Simulation summary

Calculations on BSeTa (space group R-3m) with r2SCAN+rVV10 yield a mean linear thermal expansion coefficient at 300 K within the full quasi-harmonic approximation (r2SCAN) of 6.8 ×10⁻⁶ K⁻¹, a proportion of the positive part of the thermal expansion coefficient α at 300 K cancelled by phonons with Grüneisen parameter γ < 0, from the r2SCAN functional of 0.00 %, a min. directional CLTE (r2SCAN, 300 K) of 6.0 ×10⁻⁶ K⁻¹ and a r2SCAN linear thermal expansion coefficient (LTEC) along the direction of maximum expansion at 300 K of 7.5 ×10⁻⁶ K⁻¹.